Simulation summary

* YTeBr in Pmmn, orthorhombic, temperature: 300, mass of: Y, mass: 209.0: Boltzmann equation in r²SCAN+rVV10, with Y's mass set to 209 directionally averaged κL at 300 K from the r2SCAN phonon BTE with one element's mass altered 3.11 W m-1 K-1, r2SCAN Boltzmann-transport lattice thermal conductivity κl along the best-conducting direction at 300 K after mass substitution on one element 4.80 W m-1 K-1, lowest directional κL at 300 K (r2SCAN, phonon BTE, mass of one element altered) 0.86 W m-1 K-1, r2SCAN-BTE phonon thermal conductivity anisotropy factor (highest/lowest direction) at 300 K after changing the atomic mass of one element 5.59, κ_lat (avg., isotopically pure, 300 K, r2SCAN-BTE, mass of one element modified) 3.12 W m-1 K-1, mean fractional linewidth ⟨Γ/ω⟩ at T = 300 K from the phonon BTE (r2SCAN, one element assigned a different mass) 1.80 %
* Ti2CaO5 in Pmmn, orthorhombic, temperature: 300, mass of: Ca, mass: 87.6: Boltzmann equation in r²SCAN, with Ca's mass set to 87.6 directionally averaged κL at 300 K from the r2SCAN phonon BTE with one element's mass altered 4.97 W m-1 K-1, r2SCAN Boltzmann-transport lattice thermal conductivity κl along the best-conducting direction at 300 K after mass substitution on one element 7.12 W m-1 K-1, lowest directional κL at 300 K (r2SCAN, phonon BTE, mass of one element altered) 3.79 W m-1 K-1, r2SCAN-BTE phonon thermal conductivity anisotropy factor (highest/lowest direction) at 300 K after changing the atomic mass of one element 1.88, κ_lat (avg., isotopically pure, 300 K, r2SCAN-BTE, mass of one element modified) 5.01 W m-1 K-1, mean fractional linewidth ⟨Γ/ω⟩ at T = 300 K from the phonon BTE (r2SCAN, one element assigned a different mass) 2.15 %
* Cu3NaO2 in Ibam, orthorhombic, temperature: 300, mass of: Na, mass: 87.6: Boltzmann equation in r²SCAN, with Na's mass set to 87.6 directionally averaged κL at 300 K from the r2SCAN phonon BTE with one element's mass altered 3.44 W m-1 K-1, r2SCAN Boltzmann-transport lattice thermal conductivity κl along the best-conducting direction at 300 K after mass substitution on one element 3.97 W m-1 K-1, lowest directional κL at 300 K (r2SCAN, phonon BTE, mass of one element altered) 2.44 W m-1 K-1, r2SCAN-BTE phonon thermal conductivity anisotropy factor (highest/lowest direction) at 300 K after changing the atomic mass of one element 1.63, κ_lat (avg., isotopically pure, 300 K, r2SCAN-BTE, mass of one element modified) 3.46 W m-1 K-1, mean fractional linewidth ⟨Γ/ω⟩ at T = 300 K from the phonon BTE (r2SCAN, one element assigned a different mass) 2.21 %
* AuAsO4 in C2/c, monoclinic, temperature: 300, mass of: O, mass: 300.0: Boltzmann equation in r²SCAN, with O's mass set to 300 directionally averaged κL at 300 K from the r2SCAN phonon BTE with one element's mass altered 2.32 W m-1 K-1, r2SCAN Boltzmann-transport lattice thermal conductivity κl along the best-conducting direction at 300 K after mass substitution on one element 3.37 W m-1 K-1, lowest directional κL at 300 K (r2SCAN, phonon BTE, mass of one element altered) 1.27 W m-1 K-1, r2SCAN-BTE phonon thermal conductivity anisotropy factor (highest/lowest direction) at 300 K after changing the atomic mass of one element 2.65, κ_lat (avg., isotopically pure, 300 K, r2SCAN-BTE, mass of one element modified) 2.32 W m-1 K-1, mean fractional linewidth ⟨Γ/ω⟩ at T = 300 K from the phonon BTE (r2SCAN, one element assigned a different mass) 1.36 %
* chalcopyrite SnMgP2, temperature: 300, mass of: Mg, mass: 300.0: Boltzmann equation in r²SCAN, with Mg's mass set to 300 directionally averaged κL at 300 K from the r2SCAN phonon BTE with one element's mass altered 12.88 W m-1 K-1, r2SCAN Boltzmann-transport lattice thermal conductivity κl along the best-conducting direction at 300 K after mass substitution on one element 13.45 W m-1 K-1, lowest directional κL at 300 K (r2SCAN, phonon BTE, mass of one element altered) 12.60 W m-1 K-1, r2SCAN-BTE phonon thermal conductivity anisotropy factor (highest/lowest direction) at 300 K after changing the atomic mass of one element 1.07, κ_lat (avg., isotopically pure, 300 K, r2SCAN-BTE, mass of one element modified) 14.74 W m-1 K-1, mean fractional linewidth ⟨Γ/ω⟩ at T = 300 K from the phonon BTE (r2SCAN, one element assigned a different mass) 0.38 %
* ferroelectric NbLiO3, temperature: 300, grain: 50, mass of: Li, mass: 1.0: Boltzmann equation in r²SCAN, with Li's mass set to 1 directionally averaged κL at 300 K from the r2SCAN phonon BTE with one element's mass altered 7.93 W m-1 K-1, r2SCAN Boltzmann-transport lattice thermal conductivity κl along the best-conducting direction at 300 K after mass substitution on one element 8.66 W m-1 K-1, lowest directional κL at 300 K (r2SCAN, phonon BTE, mass of one element altered) 7.56 W m-1 K-1, r2SCAN-BTE phonon thermal conductivity anisotropy factor (highest/lowest direction) at 300 K after changing the atomic mass of one element 1.15, κ_lat (avg., isotopically pure, 300 K, r2SCAN-BTE, mass of one element modified) 7.93 W m-1 K-1, mean fractional linewidth ⟨Γ/ω⟩ at T = 300 K from the phonon BTE (r2SCAN, one element assigned a different mass) 2.72 %
* VMgO3 in Cmcm, orthorhombic, temperature: 300, mass of: V, mass: 200.0: Boltzmann equation in r²SCAN, with V's mass set to 200 (remark: without scattering by spins) directionally averaged κL at 300 K from the r2SCAN phonon BTE with one element's mass altered 11.29 W m-1 K-1, r2SCAN Boltzmann-transport lattice thermal conductivity κl along the best-conducting direction at 300 K after mass substitution on one element 13.01 W m-1 K-1, lowest directional κL at 300 K (r2SCAN, phonon BTE, mass of one element altered) 9.52 W m-1 K-1, r2SCAN-BTE phonon thermal conductivity anisotropy factor (highest/lowest direction) at 300 K after changing the atomic mass of one element 1.37, κ_lat (avg., isotopically pure, 300 K, r2SCAN-BTE, mass of one element modified) 11.33 W m-1 K-1, κph,a (300 K, r2SCAN BTE, modified mass for one atomic species) 13.01 W m-1 K-1
* Ga6MoO12 in R-3, temperature: 300, mass of: Ga, mass: 27.0: Boltzmann equation in r²SCAN, with Ga's mass set to 27 directionally averaged κL at 300 K from the r2SCAN phonon BTE with one element's mass altered 3.70 W m-1 K-1, r2SCAN Boltzmann-transport lattice thermal conductivity κl along the best-conducting direction at 300 K after mass substitution on one element 3.99 W m-1 K-1, lowest directional κL at 300 K (r2SCAN, phonon BTE, mass of one element altered) 3.55 W m-1 K-1, r2SCAN-BTE phonon thermal conductivity anisotropy factor (highest/lowest direction) at 300 K after changing the atomic mass of one element 1.13, κ_lat (avg., isotopically pure, 300 K, r2SCAN-BTE, mass of one element modified) 3.70 W m-1 K-1, mean fractional linewidth ⟨Γ/ω⟩ at T = 300 K from the phonon BTE (r2SCAN, one element assigned a different mass) 5.99 %
* In2SrN2 in R-3m, rhombohedral, temperature: 300, mass of: Sr, mass: 24.3: Boltzmann equation in r²SCAN, with Sr's mass set to 24.3 directionally averaged κL at 300 K from the r2SCAN phonon BTE with one element's mass altered 15.69 W m-1 K-1, r2SCAN Boltzmann-transport lattice thermal conductivity κl along the best-conducting direction at 300 K after mass substitution on one element 16.90 W m-1 K-1, lowest directional κL at 300 K (r2SCAN, phonon BTE, mass of one element altered) 13.27 W m-1 K-1, r2SCAN-BTE phonon thermal conductivity anisotropy factor (highest/lowest direction) at 300 K after changing the atomic mass of one element 1.27, κ_lat (avg., isotopically pure, 300 K, r2SCAN-BTE, mass of one element modified) 15.74 W m-1 K-1, mean fractional linewidth ⟨Γ/ω⟩ at T = 300 K from the phonon BTE (r2SCAN, one element assigned a different mass) 1.53 %
* GaZnAgTe3 in Cm, monoclinic, temperature: 300, mass of: Ag, mass: 23.0: Boltzmann equation in r²SCAN, with Ag's mass set to 23 directionally averaged κL at 300 K from the r2SCAN phonon BTE with one element's mass altered 5.68 W m-1 K-1, r2SCAN Boltzmann-transport lattice thermal conductivity κl along the best-conducting direction at 300 K after mass substitution on one element 6.46 W m-1 K-1, lowest directional κL at 300 K (r2SCAN, phonon BTE, mass of one element altered) 4.94 W m-1 K-1, r2SCAN-BTE phonon thermal conductivity anisotropy factor (highest/lowest direction) at 300 K after changing the atomic mass of one element 1.31, κ_lat (avg., isotopically pure, 300 K, r2SCAN-BTE, mass of one element modified) 5.77 W m-1 K-1, mean fractional linewidth ⟨Γ/ω⟩ at T = 300 K from the phonon BTE (r2SCAN, one element assigned a different mass) 2.30 %
* Ca5BaO6 in C2/m, monoclinic, temperature: 300, mass of: Ba, mass: 87.6: Boltzmann equation in r²SCAN, with Ba's mass set to 87.6 directionally averaged κL at 300 K from the r2SCAN phonon BTE with one element's mass altered 3.21 W m-1 K-1, r2SCAN Boltzmann-transport lattice thermal conductivity κl along the best-conducting direction at 300 K after mass substitution on one element 3.69 W m-1 K-1, lowest directional κL at 300 K (r2SCAN, phonon BTE, mass of one element altered) 2.65 W m-1 K-1, r2SCAN-BTE phonon thermal conductivity anisotropy factor (highest/lowest direction) at 300 K after changing the atomic mass of one element 1.39, κ_lat (avg., isotopically pure, 300 K, r2SCAN-BTE, mass of one element modified) 3.22 W m-1 K-1, mean fractional linewidth ⟨Γ/ω⟩ at T = 300 K from the phonon BTE (r2SCAN, one element assigned a different mass) 3.44 %
* PtHf6C4 in Cmcm, orthorhombic, temperature: 300, mass of: C, mass: 48.0: Boltzmann equation in r²SCAN, with C's mass set to 48 (remark: without scattering by electrons; metallic, and in good metals electrons carry most of the heat; the lattice part leaves out scattering by electrons, so may be too high) directionally averaged κL at 300 K from the r2SCAN phonon BTE with one element's mass altered 10.53 W m-1 K-1, r2SCAN Boltzmann-transport lattice thermal conductivity κl along the best-conducting direction at 300 K after mass substitution on one element 13.75 W m-1 K-1, lowest directional κL at 300 K (r2SCAN, phonon BTE, mass of one element altered) 7.06 W m-1 K-1, r2SCAN-BTE phonon thermal conductivity anisotropy factor (highest/lowest direction) at 300 K after changing the atomic mass of one element 1.95, κ_lat (avg., isotopically pure, 300 K, r2SCAN-BTE, mass of one element modified) 10.64 W m-1 K-1, κph,a (300 K, r2SCAN BTE, modified mass for one atomic species) 13.75 W m-1 K-1
* BiAc in Fm-3m, cubic, temperature: 300, mass of: Bi, mass: 121.8: Boltzmann equation in r²SCAN, with Bi's mass set to 121.8 (remark: without scattering by electrons; metallic, and in good metals electrons carry most of the heat; the lattice part leaves out scattering by electrons, so may be too high) directionally averaged κL at 300 K from the r2SCAN phonon BTE with one element's mass altered 10.18 W m-1 K-1, r2SCAN Boltzmann-transport lattice thermal conductivity κl along the best-conducting direction at 300 K after mass substitution on one element 10.18 W m-1 K-1, lowest directional κL at 300 K (r2SCAN, phonon BTE, mass of one element altered) 10.18 W m-1 K-1, κ_lat (avg., isotopically pure, 300 K, r2SCAN-BTE, mass of one element modified) 10.18 W m-1 K-1, κph,a (300 K, r2SCAN BTE, modified mass for one atomic species) 10.18 W m-1 K-1, κl,b (300 K, BTE, r2SCAN, mass substitution on one element) 10.18 W m-1 K-1
* Ni2FeSbO6 in R3, temperature: 300, mass of: O, mass: 128.0: Boltzmann equation in r²SCAN, with O's mass set to 128 (remark: without scattering by spins) directionally averaged κL at 300 K from the r2SCAN phonon BTE with one element's mass altered 6.30 W m-1 K-1, r2SCAN Boltzmann-transport lattice thermal conductivity κl along the best-conducting direction at 300 K after mass substitution on one element 6.41 W m-1 K-1, lowest directional κL at 300 K (r2SCAN, phonon BTE, mass of one element altered) 6.07 W m-1 K-1, r2SCAN-BTE phonon thermal conductivity anisotropy factor (highest/lowest direction) at 300 K after changing the atomic mass of one element 1.05, κ_lat (avg., isotopically pure, 300 K, r2SCAN-BTE, mass of one element modified) 6.31 W m-1 K-1, κph,a (300 K, r2SCAN BTE, modified mass for one atomic species) 6.41 W m-1 K-1
* O3-ScNaO2, temperature: 300, grain: 20, mass of: Na, mass: 6.9: Boltzmann equation in r²SCAN, with Na's mass set to 6.9 directionally averaged κL at 300 K from the r2SCAN phonon BTE with one element's mass altered 17.97 W m-1 K-1, r2SCAN Boltzmann-transport lattice thermal conductivity κl along the best-conducting direction at 300 K after mass substitution on one element 23.04 W m-1 K-1, lowest directional κL at 300 K (r2SCAN, phonon BTE, mass of one element altered) 7.83 W m-1 K-1, r2SCAN-BTE phonon thermal conductivity anisotropy factor (highest/lowest direction) at 300 K after changing the atomic mass of one element 2.94, κ_lat (avg., isotopically pure, 300 K, r2SCAN-BTE, mass of one element modified) 17.99 W m-1 K-1, mean fractional linewidth ⟨Γ/ω⟩ at T = 300 K from the phonon BTE (r2SCAN, one element assigned a different mass) 1.30 %
* SnCd2SiP4 in I-4, tetragonal, temperature: 300, mass of: Cd, mass: 200.6: Boltzmann equation in r²SCAN, with Cd's mass set to 200.6 directionally averaged κL at 300 K from the r2SCAN phonon BTE with one element's mass altered 9.37 W m-1 K-1, r2SCAN Boltzmann-transport lattice thermal conductivity κl along the best-conducting direction at 300 K after mass substitution on one element 9.82 W m-1 K-1, lowest directional κL at 300 K (r2SCAN, phonon BTE, mass of one element altered) 8.49 W m-1 K-1, r2SCAN-BTE phonon thermal conductivity anisotropy factor (highest/lowest direction) at 300 K after changing the atomic mass of one element 1.16, κ_lat (avg., isotopically pure, 300 K, r2SCAN-BTE, mass of one element modified) 9.70 W m-1 K-1, mean fractional linewidth ⟨Γ/ω⟩ at T = 300 K from the phonon BTE (r2SCAN, one element assigned a different mass) 0.77 %